Crystal  Case  Functional  net spin within the atom's Voronoi cell [electrons]
baddeleyite-type HfO$_{2}$  C$_{O}$-W$_{Hf}$, charge -2, spin 1, on the O site with 4 Hf at a mean 2.20 Å, about C1 symmetry, nucleus: Hf with 7 O at 2.02 to 2.31 Å, 3.29 Å from the atom with the most spin  r²SCAN on HSE06 geometries  0.003